Simulation summary

[r²SCAN] Hf2Mn3Fe (R-3m): elastic constant (C11) = 198 GPa, elastic constant (C12) = 55.8 GPa, elastic constant (C13) = 53.3 GPa, elastic constant (C33) = 232 GPa, elastic constant (C44) = 80.7 GPa, elastic constant (C14) = 9.4 GPa
[r2SCAN+rVV10] trigonal Cs2AmBr6 (P-3m1): net magnetic moment = 0.6 μB per atom